Computed values

Q: What does PBE+U give for an atomically thin sheet of CdCl2 (cadmium(II) chloride)?
A: The electron affinity (EA) is 4.18 eV.